Calculated properties

Ta2Ni3Se8 (space group Pbam) | r2SCAN meta-GGA | a-axis electron effective mass: 0.42 m_e | electron effective mass me* along the c direction: 0.71 m_e | electron effective mass along [010]: 1.0 m_e